DFT results

With PET-OMat-S (machine-learned potential), we obtain for monoclinic Ta$_2$HfVC$_3$ [Cm] a VRH shear modulus G of 132.1 GPa, a Hill Young's modulus E$_H$ of 329.8 GPa, a Poisson's ratio from the Hill-averaged bulk and shear moduli of 0.248, an aggregate compressional wave velocity V$_P$ of 5.741 km/s, a polycrystalline shear wave velocity of 3.321 km/s and a Debye temperature derived from elastic moduli of 473.8 K.
Calculations on trigonal In$_4$Ga$_2$Te$_3$Se$_3$ [P3m1] with PET-MAD-S 1.6+D3(BJ) (machine-learned potential) yield a VRH shear modulus G of 14.24 GPa, a Hill Young's modulus E$_H$ of 35.09 GPa, an elastic modulus C$_{11}$ of 67.64 GPa, an elastic modulus C$_{12}$ of 19.94 GPa, an elastic modulus C$_{13}$ of 9.98 GPa and an elastic modulus C$_{33}$ of 19.72 GPa.